Computed values

## monoclinic NaTlS (P21/m, #11)
r2SCAN+rVV10 results
compression modulus: 27 GPa

## cubic CaLaAl4 (F-43m, #216)
r2SCAN results
compression modulus: 65 GPa